Computed values

ZnInAsSe (R3m) by r2SCAN+rVV10 -> B_0 61 GPa